Relaxed structures from a DFT study of Rh(acac)3 adsorbed on Rh(211) precovered with 0.6 CH3 per nm²

They can include metastable forms and reference structures, such as a clean host or a free molecule. Learned potentials proposed many of the starting structures, and made any amorphous part.

A slab (CH3Rh120), relaxed in rev-vdW-DF2 with the first 60 atoms held:
124
Lattice="13.4753 0 0 -2.6951 13.2031 0 0 0 25" pbc="T T F"
Rh 6.738 0 6
Rh -0.27 1.32 6
Rh 6.199 2.641 6
Rh -0.808 3.961 6
Rh 5.66 5.281 6
Rh -1.347 6.601 6
Rh 5.121 7.922 6
Rh -1.887 9.242 6
Rh 4.582 10.562 6
Rh -2.426 11.883 6
Rh 2.156 0.44 6.778
Rh 8.624 1.76 6.778
Rh 1.617 3.081 6.778
Rh 8.085 4.401 6.778
Rh 1.078 5.721 6.778
Rh 7.546 7.042 6.778
Rh 0.539 8.362 6.778
Rh 7.007 9.682 6.778
Rh 0 11.002 6.778
Rh 6.468 12.323 6.778
Rh 11.05 0.88 7.556
Rh 4.043 2.2 7.556
Rh 10.511 3.521 7.556
Rh 3.504 4.841 7.556
Rh 9.972 6.161 7.556
Rh 2.965 7.482 7.556
Rh 9.433 8.802 7.556
Rh 2.426 10.122 7.556
Rh 8.894 11.443 7.556
Rh 1.887 12.763 7.556
Rh 0 0 8.334
Rh 6.468 1.32 8.334
Rh -0.539 2.641 8.334
Rh 5.929 3.961 8.334
Rh -1.078 5.281 8.334
Rh 5.39 6.601 8.334
Rh -1.617 7.922 8.334
Rh 4.851 9.242 8.334
Rh -2.156 10.562 8.334
Rh 4.312 11.883 8.334
Rh 8.894 0.44 9.112
Rh 1.887 1.76 9.112
Rh 8.355 3.081 9.112
Rh 1.347 4.401 9.112
Rh 7.816 5.721 9.112
Rh 0.808 7.042 9.112
Rh 7.277 8.362 9.112
Rh 0.27 9.682 9.112
Rh 6.738 11.002 9.112
Rh -0.269 12.323 9.112
Rh 4.312 0.88 9.89
Rh 10.78 2.2 9.89
Rh 3.773 3.521 9.89
Rh 10.241 4.841 9.89
Rh 3.234 6.161 9.89
Rh 9.702 7.482 9.89
Rh 2.695 8.802 9.89
Rh 9.163 10.122 9.89
Rh 2.156 11.443 9.89
Rh 8.624 12.763 9.89
Rh 13.187 1.316 10.654
Rh 6.175 2.636 10.655
Rh 12.646 3.956 10.654
Rh 5.637 5.275 10.655
Rh 12.107 6.597 10.654
Rh 5.1 7.917 10.653
Rh 11.569 9.238 10.655
Rh 4.559 10.56 10.655
Rh 11.031 11.878 10.655
Rh 4.021 13.199 10.654
Rh 2.126 0.432 11.394
Rh 8.589 1.752 11.392
Rh 1.587 3.076 11.393
Rh 8.051 4.393 11.393
Rh 1.046 5.714 11.394
Rh 7.514 7.035 11.392
Rh 0.509 8.354 11.395
Rh 6.971 9.676 11.394
Rh -0.03 10.992 11.395
Rh 6.435 12.316 11.393
Rh 11.049 0.88 12.177
Rh 4.037 2.209 12.184
Rh 10.506 3.519 12.176
Rh 3.494 4.86 12.202
Rh 9.968 6.161 12.176
Rh 2.96 7.487 12.188
Rh 9.431 8.802 12.176
Rh 2.429 10.121 12.178
Rh 8.893 11.442 12.178
Rh 1.885 12.754 12.181
Rh 0.002 0 13.038
Rh 6.466 1.323 13.038
Rh -0.54 2.641 13.037
Rh 5.93 3.966 13.038
Rh 12.394 5.28 13.04
Rh 5.402 6.608 13.022
Rh 11.856 7.925 13.04
Rh 4.849 9.248 13.033
Rh -2.154 10.564 13.037
Rh 4.313 11.886 13.038
Rh 8.883 0.439 13.693
Rh 1.875 1.755 13.693
Rh 8.342 3.078 13.693
Rh 1.329 4.393 13.692
Rh 7.806 5.721 13.693
Rh 0.767 7.029 13.689
Rh 7.27 8.362 13.693
Rh 0.267 9.673 13.697
Rh 6.729 11.002 13.694
Rh -0.279 12.317 13.694
Rh 4.254 0.863 14.412
Rh 10.721 2.189 14.413
Rh 3.712 3.504 14.414
Rh 10.184 4.828 14.412
Rh 3.203 6.146 14.45
Rh 9.646 7.47 14.413
Rh 9.107 10.111 14.414
Rh 2.104 11.421 14.413
Rh 8.567 12.751 14.413
Rh 2.639 8.753 14.461
C 3.19 7.659 16.167
H 3.297 6.524 16.337
H 4.14 8.096 16.506
H 2.347 7.925 16.826

A slab (CH3Rh120), relaxed in rev-vdW-DF2 with the first 60 atoms held:
124
Lattice="13.4753 0 0 -2.6951 13.2031 0 0 0 25" pbc="T T F"
Rh 6.738 0 6
Rh -0.27 1.32 6
Rh 6.199 2.641 6
Rh -0.808 3.961 6
Rh 5.66 5.281 6
Rh -1.347 6.601 6
Rh 5.121 7.922 6
Rh -1.887 9.242 6
Rh 4.582 10.562 6
Rh -2.426 11.883 6
Rh 2.156 0.44 6.778
Rh 8.624 1.76 6.778
Rh 1.617 3.081 6.778
Rh 8.085 4.401 6.778
Rh 1.078 5.721 6.778
Rh 7.546 7.042 6.778
Rh 0.539 8.362 6.778
Rh 7.007 9.682 6.778
Rh 0 11.002 6.778
Rh 6.468 12.323 6.778
Rh 11.05 0.88 7.556
Rh 4.043 2.2 7.556
Rh 10.511 3.521 7.556
Rh 3.504 4.841 7.556
Rh 9.972 6.161 7.556
Rh 2.965 7.482 7.556
Rh 9.433 8.802 7.556
Rh 2.426 10.122 7.556
Rh 8.894 11.443 7.556
Rh 1.887 12.763 7.556
Rh 0 0 8.334
Rh 6.468 1.32 8.334
Rh -0.539 2.641 8.334
Rh 5.929 3.961 8.334
Rh -1.078 5.281 8.334
Rh 5.39 6.601 8.334
Rh -1.617 7.922 8.334
Rh 4.851 9.242 8.334
Rh -2.156 10.562 8.334
Rh 4.312 11.883 8.334
Rh 8.894 0.44 9.112
Rh 1.887 1.76 9.112
Rh 8.355 3.081 9.112
Rh 1.347 4.401 9.112
Rh 7.816 5.721 9.112
Rh 0.808 7.042 9.112
Rh 7.277 8.362 9.112
Rh 0.27 9.682 9.112
Rh 6.738 11.002 9.112
Rh -0.269 12.323 9.112
Rh 4.312 0.88 9.89
Rh 10.78 2.2 9.89
Rh 3.773 3.521 9.89
Rh 10.241 4.841 9.89
Rh 3.234 6.161 9.89
Rh 9.702 7.482 9.89
Rh 2.695 8.802 9.89
Rh 9.163 10.122 9.89
Rh 2.156 11.443 9.89
Rh 8.624 12.763 9.89
Rh 13.184 1.318 10.655
Rh 6.18 2.636 10.655
Rh 12.645 3.957 10.654
Rh 5.641 5.277 10.654
Rh 12.104 6.597 10.655
Rh 5.1 7.917 10.654
Rh 11.566 9.236 10.655
Rh 4.561 10.558 10.654
Rh 11.03 11.878 10.653
Rh 4.023 13.199 10.655
Rh 2.12 0.433 11.394
Rh 8.594 1.75 11.395
Rh 1.584 3.073 11.393
Rh 8.056 4.393 11.394
Rh 1.043 5.713 11.392
Rh 7.516 7.037 11.393
Rh 0.505 8.354 11.393
Rh 6.975 9.674 11.394
Rh -0.032 10.996 11.392
Rh 6.438 12.316 11.395
Rh 11.053 0.879 12.177
Rh 4.042 2.2 12.178
Rh 10.51 3.512 12.181
Rh 3.503 4.841 12.177
Rh 9.966 6.17 12.184
Rh 2.959 7.48 12.176
Rh 9.423 8.821 12.203
Rh 2.422 10.121 12.176
Rh 8.889 11.448 12.187
Rh 1.885 12.763 12.176
Rh -0.002 0.006 13.034
Rh 6.471 1.322 13.037
Rh -0.538 2.644 13.038
Rh 5.931 3.961 13.038
Rh 12.395 5.284 13.038
Rh 5.389 6.601 13.037
Rh -1.617 7.927 13.038
Rh 4.848 9.241 13.04
Rh -2.144 10.569 13.022
Rh 4.31 11.886 13.04
Rh 8.891 0.43 13.697
Rh 1.878 1.759 13.694
Rh 8.345 3.075 13.694
Rh 1.337 4.4 13.692
Rh 7.804 5.716 13.693
Rh 0.796 7.039 13.693
Rh 7.258 8.354 13.692
Rh 0.26 9.681 13.693
Rh 6.696 10.99 13.688
Rh -0.276 12.323 13.693
Rh 4.256 0.869 14.414
Rh 10.729 2.178 14.413
Rh 3.716 3.509 14.413
Rh 10.183 4.824 14.412
Rh 3.175 6.15 14.413
Rh 9.641 7.465 14.414
Rh 2.637 8.789 14.412
Rh 9.132 10.107 14.449
Rh 2.1 11.431 14.413
Rh 8.568 12.713 14.462
C 9.13 11.618 16.163
H 9.226 10.482 16.337
H 10.086 12.047 16.495
H 8.294 11.893 16.828

A slab (CH3Rh120), relaxed in rev-vdW-DF2 with the first 60 atoms held:
124
Lattice="13.4753 0 0 -2.6951 13.2031 0 0 0 25" pbc="T T F"
Rh 6.738 0 6
Rh -0.27 1.32 6
Rh 6.199 2.641 6
Rh -0.808 3.961 6
Rh 5.66 5.281 6
Rh -1.347 6.601 6
Rh 5.121 7.922 6
Rh -1.887 9.242 6
Rh 4.582 10.562 6
Rh -2.426 11.883 6
Rh 2.156 0.44 6.778
Rh 8.624 1.76 6.778
Rh 1.617 3.081 6.778
Rh 8.085 4.401 6.778
Rh 1.078 5.721 6.778
Rh 7.546 7.042 6.778
Rh 0.539 8.362 6.778
Rh 7.007 9.682 6.778
Rh 0 11.002 6.778
Rh 6.468 12.323 6.778
Rh 11.05 0.88 7.556
Rh 4.043 2.2 7.556
Rh 10.511 3.521 7.556
Rh 3.504 4.841 7.556
Rh 9.972 6.161 7.556
Rh 2.965 7.482 7.556
Rh 9.433 8.802 7.556
Rh 2.426 10.122 7.556
Rh 8.894 11.443 7.556
Rh 1.887 12.763 7.556
Rh 0 0 8.334
Rh 6.468 1.32 8.334
Rh -0.539 2.641 8.334
Rh 5.929 3.961 8.334
Rh -1.078 5.281 8.334
Rh 5.39 6.601 8.334
Rh -1.617 7.922 8.334
Rh 4.851 9.242 8.334
Rh -2.156 10.562 8.334
Rh 4.312 11.883 8.334
Rh 8.894 0.44 9.112
Rh 1.887 1.76 9.112
Rh 8.355 3.081 9.112
Rh 1.347 4.401 9.112
Rh 7.816 5.721 9.112
Rh 0.808 7.042 9.112
Rh 7.277 8.362 9.112
Rh 0.27 9.682 9.112
Rh 6.738 11.002 9.112
Rh -0.269 12.323 9.112
Rh 4.312 0.88 9.89
Rh 10.78 2.2 9.89
Rh 3.773 3.521 9.89
Rh 10.241 4.841 9.89
Rh 3.234 6.161 9.89
Rh 9.702 7.482 9.89
Rh 2.695 8.802 9.89
Rh 9.163 10.122 9.89
Rh 2.156 11.443 9.89
Rh 8.624 12.763 9.89
Rh 13.186 1.316 10.655
Rh 6.176 2.638 10.655
Rh 12.648 3.956 10.655
Rh 5.638 5.277 10.654
Rh 12.11 6.597 10.654
Rh 5.097 7.917 10.655
Rh 11.568 9.237 10.654
Rh 4.559 10.556 10.655
Rh 11.029 11.879 10.654
Rh 4.022 13.199 10.653
Rh 2.126 0.433 11.395
Rh 8.588 1.754 11.394
Rh 1.587 3.07 11.395
Rh 8.052 4.394 11.393
Rh 1.049 5.713 11.394
Rh 7.511 7.033 11.392
Rh 0.509 8.357 11.393
Rh 6.973 9.674 11.393
Rh -0.032 10.995 11.394
Rh 6.436 12.316 11.392
Rh 11.048 0.88 12.176
Rh 4.046 2.2 12.177
Rh 10.51 3.52 12.178
Rh 3.503 4.832 12.181
Rh 9.971 6.161 12.177
Rh 2.959 7.49 12.184
Rh 9.428 8.8 12.176
Rh 2.416 10.141 12.202
Rh 8.89 11.442 12.176
Rh 1.882 12.768 12.187
Rh 13.473 0.004 13.04
Rh 6.466 1.327 13.034
Rh -0.537 2.642 13.037
Rh 5.93 3.964 13.038
Rh -1.076 5.282 13.038
Rh 5.388 6.605 13.038
Rh -1.618 7.922 13.037
Rh 4.852 9.247 13.038
Rh 11.316 10.561 13.04
Rh 4.324 11.889 13.022
Rh 8.887 0.44 13.693
Rh 1.884 1.75 13.697
Rh 8.346 3.08 13.694
Rh 1.338 4.395 13.694
Rh 7.805 5.72 13.692
Rh 0.797 7.036 13.693
Rh 7.264 8.36 13.693
Rh 0.251 9.674 13.692
Rh 6.729 11.002 13.693
Rh -0.312 12.31 13.689
Rh 10.724 2.189 14.414
Rh 3.722 3.498 14.413
Rh 10.184 4.829 14.413
Rh 3.176 6.144 14.412
Rh 9.643 7.47 14.413
Rh 2.634 8.786 14.414
Rh 9.106 10.11 14.412
Rh 2.125 11.427 14.449
Rh 8.568 12.751 14.413
Rh 4.257 0.831 14.462
C 2.121 12.939 16.164
H 2.223 11.804 16.338
H 5.769 0.168 16.5
H 3.978 0.004 16.828

A slab (CH3Rh120), relaxed in rev-vdW-DF2 with the first 60 atoms held:
124
Lattice="13.4753 0 0 -2.6951 13.2031 0 0 0 25" pbc="T T F"
Rh 6.738 0 6
Rh -0.27 1.32 6
Rh 6.199 2.641 6
Rh -0.808 3.961 6
Rh 5.66 5.281 6
Rh -1.347 6.601 6
Rh 5.121 7.922 6
Rh -1.887 9.242 6
Rh 4.582 10.562 6
Rh -2.426 11.883 6
Rh 2.156 0.44 6.778
Rh 8.624 1.76 6.778
Rh 1.617 3.081 6.778
Rh 8.085 4.401 6.778
Rh 1.078 5.721 6.778
Rh 7.546 7.042 6.778
Rh 0.539 8.362 6.778
Rh 7.007 9.682 6.778
Rh 0 11.002 6.778
Rh 6.468 12.323 6.778
Rh 11.05 0.88 7.556
Rh 4.043 2.2 7.556
Rh 10.511 3.521 7.556
Rh 3.504 4.841 7.556
Rh 9.972 6.161 7.556
Rh 2.965 7.482 7.556
Rh 9.433 8.802 7.556
Rh 2.426 10.122 7.556
Rh 8.894 11.443 7.556
Rh 1.887 12.763 7.556
Rh 0 0 8.334
Rh 6.468 1.32 8.334
Rh -0.539 2.641 8.334
Rh 5.929 3.961 8.334
Rh -1.078 5.281 8.334
Rh 5.39 6.601 8.334
Rh -1.617 7.922 8.334
Rh 4.851 9.242 8.334
Rh -2.156 10.562 8.334
Rh 4.312 11.883 8.334
Rh 8.894 0.44 9.112
Rh 1.887 1.76 9.112
Rh 8.355 3.081 9.112
Rh 1.347 4.401 9.112
Rh 7.816 5.721 9.112
Rh 0.808 7.042 9.112
Rh 7.277 8.362 9.112
Rh 0.27 9.682 9.112
Rh 6.738 11.002 9.112
Rh -0.269 12.323 9.112
Rh 4.312 0.88 9.89
Rh 10.78 2.2 9.89
Rh 3.773 3.521 9.89
Rh 10.241 4.841 9.89
Rh 3.234 6.161 9.89
Rh 9.702 7.482 9.89
Rh 2.695 8.802 9.89
Rh 9.163 10.122 9.89
Rh 2.156 11.443 9.89
Rh 8.624 12.763 9.89
Rh 13.186 1.317 10.655
Rh 6.177 2.635 10.655
Rh 12.646 3.957 10.654
Rh 5.639 5.278 10.653
Rh 12.107 6.598 10.654
Rh 5.097 7.92 10.655
Rh 11.57 9.239 10.654
Rh 4.558 10.557 10.655
Rh 11.031 11.88 10.654
Rh 4.021 13.198 10.654
Rh 2.124 0.437 11.395
Rh 8.591 1.752 11.393
Rh 1.586 3.075 11.394
Rh 8.05 4.393 11.395
Rh 1.045 5.715 11.394
Rh 7.514 7.036 11.392
Rh 0.509 8.354 11.393
Rh 6.973 9.676 11.393
Rh -0.03 10.998 11.394
Rh 6.433 12.315 11.392
Rh 11.046 0.881 12.177
Rh 4.045 2.204 12.177
Rh 10.505 3.521 12.176
Rh 3.501 4.836 12.187
Rh 9.967 6.162 12.176
Rh 2.963 7.463 12.203
Rh 9.433 8.804 12.177
Rh 2.424 10.114 12.183
Rh 8.892 11.444 12.177
Rh 1.882 12.773 12.181
Rh 0.001 0.006 13.037
Rh 6.469 1.324 13.038
Rh 12.933 2.643 13.039
Rh 5.928 3.961 13.033
Rh 12.393 5.288 13.04
Rh 5.402 6.608 13.022
Rh -1.618 7.928 13.037
Rh 4.853 9.245 13.038
Rh -2.155 10.57 13.039
Rh 4.31 11.885 13.038
Rh 8.882 0.438 13.692
Rh 1.879 1.771 13.697
Rh 8.344 3.08 13.694
Rh 1.303 4.398 13.688
Rh 7.808 5.722 13.693
Rh 0.788 7.044 13.693
Rh 7.269 8.362 13.693
Rh 0.256 9.686 13.693
Rh 6.727 11.002 13.693
Rh -0.281 12.327 13.694
Rh 4.256 0.882 14.413
Rh 10.722 2.189 14.412
Rh 10.184 4.83 14.413
Rh 3.199 6.163 14.449
Rh 9.646 7.471 14.413
Rh 2.632 8.794 14.414
Rh 9.107 10.112 14.413
Rh 2.096 11.437 14.412
Rh 8.566 12.753 14.413
Rh 3.7 3.545 14.463
C 3.782 4.771 16.166
H 3.433 5.857 16.337
H 4.829 4.744 16.503
H 3.114 4.196 16.827

A slab (CH3Rh120), relaxed in rev-vdW-DF2 with the first 60 atoms held:
124
Lattice="13.4753 0 0 -2.6951 13.2031 0 0 0 25" pbc="T T F"
Rh 6.738 0 6
Rh -0.27 1.32 6
Rh 6.199 2.641 6
Rh -0.808 3.961 6
Rh 5.66 5.281 6
Rh -1.347 6.601 6
Rh 5.121 7.922 6
Rh -1.887 9.242 6
Rh 4.582 10.562 6
Rh -2.426 11.883 6
Rh 2.156 0.44 6.778
Rh 8.624 1.76 6.778
Rh 1.617 3.081 6.778
Rh 8.085 4.401 6.778
Rh 1.078 5.721 6.778
Rh 7.546 7.042 6.778
Rh 0.539 8.362 6.778
Rh 7.007 9.682 6.778
Rh 0 11.002 6.778
Rh 6.468 12.323 6.778
Rh 11.05 0.88 7.556
Rh 4.043 2.2 7.556
Rh 10.511 3.521 7.556
Rh 3.504 4.841 7.556
Rh 9.972 6.161 7.556
Rh 2.965 7.482 7.556
Rh 9.433 8.802 7.556
Rh 2.426 10.122 7.556
Rh 8.894 11.443 7.556
Rh 1.887 12.763 7.556
Rh 0 0 8.334
Rh 6.468 1.32 8.334
Rh -0.539 2.641 8.334
Rh 5.929 3.961 8.334
Rh -1.078 5.281 8.334
Rh 5.39 6.601 8.334
Rh -1.617 7.922 8.334
Rh 4.851 9.242 8.334
Rh -2.156 10.562 8.334
Rh 4.312 11.883 8.334
Rh 8.894 0.44 9.112
Rh 1.887 1.76 9.112
Rh 8.355 3.081 9.112
Rh 1.347 4.401 9.112
Rh 7.816 5.721 9.112
Rh 0.808 7.042 9.112
Rh 7.277 8.362 9.112
Rh 0.27 9.682 9.112
Rh 6.738 11.002 9.112
Rh -0.269 12.323 9.112
Rh 4.312 0.88 9.89
Rh 10.78 2.2 9.89
Rh 3.773 3.521 9.89
Rh 10.241 4.841 9.89
Rh 3.234 6.161 9.89
Rh 9.702 7.482 9.89
Rh 2.695 8.802 9.89
Rh 9.163 10.122 9.89
Rh 2.156 11.443 9.89
Rh 8.624 12.763 9.89
Rh 13.189 1.317 10.653
Rh 6.183 2.638 10.653
Rh 12.649 3.955 10.657
Rh 5.64 5.276 10.653
Rh 12.109 6.597 10.655
Rh 5.1 7.918 10.654
Rh 11.569 9.239 10.655
Rh 4.561 10.559 10.654
Rh 11.031 11.881 10.656
Rh 4.023 13.201 10.653
Rh 2.121 0.44 11.409
Rh 8.591 1.753 11.393
Rh 1.585 3.067 11.408
Rh 8.052 4.394 11.393
Rh 1.046 5.708 11.395
Rh 7.513 7.035 11.392
Rh 0.506 8.355 11.393
Rh 6.974 9.675 11.392
Rh -0.035 11.002 11.395
Rh 6.435 12.316 11.392
Rh 11.045 0.88 12.176
Rh 4.023 2.197 12.182
Rh 10.506 3.521 12.177
Rh 3.502 4.837 12.172
Rh 9.969 6.161 12.177
Rh 2.96 7.481 12.175
Rh 9.429 8.802 12.177
Rh 2.421 10.123 12.175
Rh 8.89 11.442 12.177
Rh 1.883 12.768 12.172
Rh 13.469 0.001 13.027
Rh 6.462 1.325 13.039
Rh 12.929 2.644 13.028
Rh 5.925 3.961 13.039
Rh -1.08 5.286 13.039
Rh 5.39 6.604 13.037
Rh -1.618 7.925 13.038
Rh 4.85 9.246 13.038
Rh -2.157 10.563 13.039
Rh 4.311 11.887 13.037
Rh 8.879 0.439 13.692
Rh 8.339 3.079 13.692
Rh 1.338 4.403 13.689
Rh 7.803 5.72 13.693
Rh 0.795 7.042 13.693
Rh 7.264 8.36 13.692
Rh 0.257 9.679 13.693
Rh 6.725 11.002 13.692
Rh -0.278 12.319 13.688
Rh 1.852 1.754 13.81
Rh 4.277 0.863 14.415
Rh 10.72 2.188 14.414
Rh 3.735 3.524 14.415
Rh 10.182 4.829 14.413
Rh 3.179 6.155 14.409
Rh 9.641 7.47 14.413
Rh 2.636 8.79 14.411
Rh 9.104 10.111 14.413
Rh 2.103 11.427 14.41
Rh 8.563 12.753 14.414
C 1.355 1.659 15.838
H 0.278 1.439 15.889
H 1.93 0.855 16.324
H 1.568 2.625 16.32

A slab (C16H24O6Rh121), relaxed in rev-vdW-DF2 with the first 60 atoms held:
167
Lattice="13.4753 0 0 -2.6951 13.2031 0 0 0 30" pbc="T T F"
Rh 6.738 0 6
Rh -0.27 1.32 6
Rh 6.199 2.641 6
Rh -0.808 3.961 6
Rh 5.66 5.281 6
Rh -1.347 6.601 6
Rh 5.121 7.922 6
Rh -1.887 9.242 6
Rh 4.582 10.562 6
Rh -2.426 11.883 6
Rh 2.156 0.44 6.778
Rh 8.624 1.76 6.778
Rh 1.617 3.081 6.778
Rh 8.085 4.401 6.778
Rh 1.078 5.721 6.778
Rh 7.546 7.042 6.778
Rh 0.539 8.362 6.778
Rh 7.007 9.682 6.778
Rh 0 11.002 6.778
Rh 6.468 12.323 6.778
Rh 11.05 0.88 7.556
Rh 4.043 2.2 7.556
Rh 10.511 3.521 7.556
Rh 3.504 4.841 7.556
Rh 9.972 6.161 7.556
Rh 2.965 7.482 7.556
Rh 9.433 8.802 7.556
Rh 2.426 10.122 7.556
Rh 8.894 11.443 7.556
Rh 1.887 12.763 7.556
Rh 0 0 8.334
Rh 6.468 1.32 8.334
Rh -0.539 2.641 8.334
Rh 5.929 3.961 8.334
Rh -1.078 5.281 8.334
Rh 5.39 6.601 8.334
Rh -1.617 7.922 8.334
Rh 4.851 9.242 8.334
Rh -2.156 10.562 8.334
Rh 4.312 11.883 8.334
Rh 8.894 0.44 9.112
Rh 1.887 1.76 9.112
Rh 8.355 3.081 9.112
Rh 1.347 4.401 9.112
Rh 7.816 5.721 9.112
Rh 0.808 7.042 9.112
Rh 7.277 8.362 9.112
Rh 0.27 9.682 9.112
Rh 6.738 11.002 9.112
Rh -0.269 12.323 9.112
Rh 4.312 0.88 9.89
Rh 10.78 2.2 9.89
Rh 3.773 3.521 9.89
Rh 10.241 4.841 9.89
Rh 3.234 6.161 9.89
Rh 9.702 7.482 9.89
Rh 2.695 8.802 9.89
Rh 9.163 10.122 9.89
Rh 2.156 11.443 9.89
Rh 8.624 12.763 9.89
Rh 6.178 2.638 10.648
Rh 13.186 1.321 10.65
Rh 12.645 3.958 10.652
Rh 5.639 5.279 10.654
Rh 12.106 6.598 10.658
Rh 5.106 7.919 10.654
Rh 11.568 9.234 10.66
Rh 4.567 10.559 10.654
Rh 11.028 11.874 10.654
Rh 4.023 13.199 10.653
Rh 2.131 0.431 11.386
Rh 8.593 1.751 11.392
Rh 1.585 3.075 11.392
Rh 8.05 4.401 11.396
Rh 1.048 5.718 11.393
Rh 7.526 7.045 11.402
Rh 0.513 8.355 11.393
Rh 6.989 9.675 11.418
Rh -0.029 10.995 11.393
Rh 6.441 12.307 11.41
Rh 11.05 0.869 12.192
Rh 4.044 2.19 12.176
Rh 10.507 3.518 12.184
Rh 3.499 4.85 12.181
Rh 9.969 6.176 12.187
Rh 2.961 7.505 12.205
Rh 9.427 8.824 12.217
Rh 2.418 10.13 12.189
Rh 8.892 11.455 12.213
Rh 1.889 12.76 12.174
Rh 0.018 0.005 12.994
Rh 6.454 1.324 13.031
Rh -0.532 2.641 13.037
Rh 5.916 3.961 13.035
Rh -1.077 5.286 13.034
Rh 5.387 6.607 13.023
Rh 11.853 7.921 13.043
Rh 4.858 9.247 13.009
Rh 11.297 10.556 13.04
Rh 4.308 11.888 13.042
Rh 8.858 0.453 13.691
Rh 1.883 1.76 13.684
Rh 8.323 3.064 13.689
Rh 1.337 4.396 13.694
Rh 7.798 5.686 13.672
Rh 0.787 7.032 13.692
Rh 0.216 9.672 13.687
Rh 6.715 11.021 13.7
Rh -0.269 12.31 13.69
Rh 7.263 8.347 13.773
Rh 4.258 0.859 14.412
Rh 10.704 2.215 14.401
Rh 3.717 3.504 14.412
Rh 10.195 4.796 14.405
Rh 3.169 6.142 14.414
Rh 2.646 8.787 14.449
Rh 9.642 7.416 14.493
Rh 9.168 10.152 14.503
Rh 2.099 11.397 14.464
Rh 8.643 12.82 14.504
H -1.556 12.607 15.825
C 7.26 8.315 15.913
H 5.158 8.788 16.018
H 5.516 7.045 16.132
O 7.653 9.629 16.08
H 0.375 0.991 16.169
H 7.884 6.265 16.236
C 8.287 7.287 16.196
C 2.55 10.287 16.192
C 9.824 12.482 16.304
C 5.861 8.048 16.427
H 2.603 9.148 16.351
O 9.881 11.128 16.364
C -2.304 13.13 16.447
C 11.331 0.023 16.646
H 3.493 10.692 16.59
H 8.198 0.074 16.685
H 11.467 1.112 16.719
H 9.998 5.333 16.784
H 1.683 10.572 16.811
C 9.522 7.459 16.922
H 9.178 1.471 17.169
H 11.387 6.407 17.167
C 10.314 6.239 17.334
C 7.464 12.746 17.327
C 8.946 0.426 17.417
H 5.868 8.129 17.528
O 9.95 8.552 17.474
H -1.99 13.028 17.502
Rh 8.732 10.139 17.702
O 7.377 11.626 17.917
H 8.5 0.35 18.418
H 10.163 6.064 18.415
O 7.597 9.034 18.927
O 9.918 10.848 19.164
C 7.816 8.957 20.189
C 9.796 10.493 20.386
H 6.871 7.054 20.464
H 5.829 8.445 20.796
C 6.851 8.056 20.916
C 8.828 9.613 20.904
H -1.653 10.805 20.991
H 10.766 12.204 21.233
C 10.815 11.108 21.311
H 7.083 7.978 21.984
H 8.867 9.423 21.975
H 10.661 10.81 22.354
